Within SevenNet-l3i5 (machine-learned potential), In5AlP4Sb2 (P3m1) is found to have a shear modulus (Hill average) of 21.70 GPa, a Young's modulus (Hill average) of 56.88 GPa, an elastic constant C11 of 80.47 GPa, an elastic constant C12 of 33.89 GPa, an elastic constant C13 of 30.86 GPa and an elastic constant C33 of 100.3 GPa.

InYSe2 (Amm2) was studied in DFT (PBEsol), where its shear modulus (Hill average) equals 38.98 GPa, its Young's modulus (Hill average) equals 97.66 GPa, its Poisson's ratio (Hill average) equals 0.253, its longitudinal speed of sound in a polycrystal equals 4.277 km/s, its transverse speed of sound in a polycrystal equals 2.460 km/s and its elastic Debye temperature equals 284.8 K.

Within r2SCAN meta-GGA, Ba2CaWO6 (I4/m) is found to have a shear modulus (Hill average) of 54.30 GPa, a Young's modulus (Hill average) of 142.2 GPa, an elastic constant C11 of 205.0 GPa, an elastic constant C12 of 84.67 GPa and an elastic constant C13 of 75.00 GPa.

WTa2Zr (P4/mmm) was studied in PET-OMat-S (machine-learned potential), where its shear modulus (Hill average) equals 40.98 GPa, its Young's modulus (Hill average) equals 112.8 GPa, its elastic constant C11 equals 248.8 GPa, its elastic constant C12 equals 126.3 GPa, its elastic constant C13 equals 106.8 GPa and its elastic constant C33 equals 199.7 GPa.

Ba2AuP (R-3m) was studied in MACE-MPA-0 (machine-learned potential), where its shear modulus (Hill average) equals 9.12 GPa, its Young's modulus (Hill average) equals 24.26 GPa, its energy relative to the Fm-3m structure equals -6.20 meV/atom, its Poisson's ratio (Hill average) equals 0.329, its longitudinal speed of sound in a polycrystal equals 2.542 km/s and its transverse speed of sound in a polycrystal equals 1.282 km/s.

Within PET-OMAD-S+D3(BJ) (machine-learned potential), AlGaTe2 (P-6m2) is found to have a shear modulus (Hill average) of 17.95 GPa, a Young's modulus (Hill average) of 46.13 GPa, an elastic constant C11 of 76.81 GPa, an elastic constant C12 of 24.59 GPa, an elastic constant C13 of 16.78 GPa and an elastic constant C33 of 56.61 GPa.

Within PET-MAD-S 1.6+D3(BJ) (machine-learned potential), LiHfPdAl (F-43m) is found to have a shear modulus (Hill average) of 64.08 GPa, a Young's modulus (Hill average) of 164.1 GPa, an elastic constant C11 of 174.7 GPa, an elastic constant C12 of 99.86 GPa, an elastic constant C44 of 91.90 GPa and a Poisson's ratio (Hill average) of 0.281.

Within PET-OMat-S (machine-learned potential), B7P3As2Sb2 (R3m) is found to have a shear modulus (Hill average) of 109.1 GPa, a Young's modulus (Hill average) of 254.7 GPa, an elastic constant C11 of 276.8 GPa, an elastic constant C12 of 55.70 GPa, an elastic constant C13 of 43.12 GPa and an elastic constant C33 of 309.0 GPa.

GaCdSbSe (R3m) was studied in PET-OMAD-S (machine-learned potential), where its shear modulus (Hill average) equals 20.99 GPa, its Young's modulus (Hill average) equals 55.03 GPa, its elastic constant C11 equals 81.87 GPa, its elastic constant C12 equals 33.99 GPa, its elastic constant C13 equals 28.50 GPa and its elastic constant C33 equals 90.19 GPa.

Within PET-OMAD-S (machine-learned potential), ZnMg3Si2O8 (R-3m) is found to have a shear modulus (Hill average) of 95.77 GPa, a Young's modulus (Hill average) of 244.7 GPa, an elastic constant C11 of 315.7 GPa, an elastic constant C12 of 131.5 GPa, an elastic constant C13 of 106.8 GPa and an elastic constant C33 of 325.8 GPa.

Within DFT (PBEsol), CoNiGeSi (Pmn21) is found to have a shear modulus (Hill average) of 77.49 GPa, a Young's modulus (Hill average) of 203.7 GPa, a Poisson's ratio (Hill average) of 0.314, a longitudinal speed of sound in a polycrystal of 6.210 km/s, a transverse speed of sound in a polycrystal of 3.232 km/s and an elastic Debye temperature of 467.5 K.

Within PET-OMat-S (machine-learned potential), Ca3BSbO3 (P63/mmc) is found to have a shear modulus (Hill average) of 36.06 GPa, a Young's modulus (Hill average) of 89.66 GPa, an elastic constant C11 of 134.6 GPa, an elastic constant C12 of 42.16 GPa, an elastic constant C13 of 24.46 GPa and an elastic constant C33 of 88.27 GPa.

Within r2SCAN meta-GGA, GaAsO4 (C2221) is found to have a shear modulus (Hill average) of 21.43 GPa, a Young's modulus (Hill average) of 46.66 GPa, a Poisson's ratio (Hill average) of 0.089, a longitudinal speed of sound in a polycrystal of 3.493 km/s and a transverse speed of sound in a polycrystal of 2.347 km/s.

Within PET-OMAD-S (machine-learned potential), Al2B2P3Sb (R3m) is found to have a shear modulus (Hill average) of 54.01 GPa, a Young's modulus (Hill average) of 136.6 GPa, an elastic constant C11 of 170.3 GPa, an elastic constant C12 of 56.90 GPa, an elastic constant C13 of 48.25 GPa and an elastic constant C33 of 229.2 GPa.

Within SevenNet-0 (machine-learned potential), In2Si2S3O3 (P1) is found to have a shear modulus (Hill average) of 19.68 GPa, a Young's modulus (Hill average) of 51.86 GPa, a Poisson's ratio (Hill average) of 0.317, a longitudinal speed of sound in a polycrystal of 4.321 km/s, a transverse speed of sound in a polycrystal of 2.235 km/s and an elastic Debye temperature of 283.6 K.

Zn4SSe2Te (P-4m2) was studied in Stillinger-Weber (force field), where its shear modulus (Hill average) equals 34.48 GPa, its Young's modulus (Hill average) equals 91.01 GPa, its elastic constant C11 equals 142.0 GPa, its elastic constant C12 equals 53.34 GPa, its elastic constant C13 equals 64.83 GPa and its elastic constant C33 equals 109.9 GPa.

Within MACE-MPA-0 (machine-learned potential), Sn2CaSr5O2 (I4/mmm) is found to have a shear modulus (Hill average) of 37.16 GPa, a Young's modulus (Hill average) of 88.39 GPa, a highest zone-centre vibration of the computed cell of 295.9 cm⁻¹, an energy of mixing from Ca3SnO and Sr3SnO in the Pm-3m structure of 11.12 meV/atom, a Poisson's ratio (Hill average) of 0.189 and a longitudinal speed of sound in a polycrystal of 4.567 km/s.

WTaCN (Pm) was studied in MACE-MPA-0 (machine-learned potential), where its shear modulus (Hill average) equals 141.1 GPa, its Young's modulus (Hill average) equals 373.9 GPa, its Poisson's ratio (Hill average) equals 0.326, its longitudinal speed of sound in a polycrystal equals 5.971 km/s, its transverse speed of sound in a polycrystal equals 3.037 km/s and its elastic Debye temperature equals 461.1 K.

ScNb2B6 (P6/mmm) was studied in PET-OMat-S (machine-learned potential), where its shear modulus (Hill average) equals 222.0 GPa, its Young's modulus (Hill average) equals 507.9 GPa, its elastic constant C11 equals 562.9 GPa, its elastic constant C12 equals 45.78 GPa, its elastic constant C13 equals 134.3 GPa and its elastic constant C33 equals 391.4 GPa.

Within MACE-MPA-0 (machine-learned potential), RhHf2 (I4/mcm) is found to have a shear modulus (Hill average) of 30.67 GPa, a Young's modulus (Hill average) of 85.45 GPa, an elastic constant C11 of 211.0 GPa, an elastic constant C12 of 153.0 GPa, an elastic constant C13 of 79.42 GPa and an elastic constant C33 of 179.5 GPa.

Pd2Sr2SbAs (C2/m) was studied in PET-OMAD-S (machine-learned potential), where its shear modulus (Hill average) equals 21.92 GPa, its Young's modulus (Hill average) equals 58.92 GPa, its highest zone-centre vibration of the computed cell equals 232.7 cm⁻¹, its energy of mixing from SrPdSb and SrPdAs in the P63/mmc structure equals 6.529 meV/atom, its Poisson's ratio (Hill average) equals 0.344 and its longitudinal speed of sound in a polycrystal equals 3.760 km/s.

SnCu4Pd (F-43m) was studied in PET-OMat-S (machine-learned potential), where its shear modulus (Hill average) equals 29.68 GPa, its Young's modulus (Hill average) equals 82.24 GPa, its elastic constant C11 equals 151.6 GPa, its elastic constant C12 equals 103.5 GPa, its elastic constant C44 equals 34.15 GPa and its Poisson's ratio (Hill average) equals 0.385.

CsRbLiBi (P21/m) was studied in SevenNet-l3i5+D3(BJ) (machine-learned potential) (remark: doubtful: it relaxed to a cell whose proportions differ from the given one's by over 8%), where its shear modulus (Hill average) equals 6.97 GPa, its Young's modulus (Hill average) equals 17.93 GPa, its highest zone-centre vibration of the computed cell equals 461.1 cm⁻¹, its Poisson's ratio (Hill average) equals 0.286, its longitudinal speed of sound in a polycrystal equals 2.303 km/s and its transverse speed of sound in a polycrystal equals 1.260 km/s.

Within PET-MAD-S 1.6 (machine-learned potential), Al6PAs5 (P-4m2) is found to have a shear modulus (Hill average) of 41.10 GPa, a Young's modulus (Hill average) of 103.0 GPa, an elastic constant C11 of 133.1 GPa, an elastic constant C12 of 24.83 GPa, an elastic constant C13 of 51.21 GPa and an elastic constant C33 of 106.0 GPa.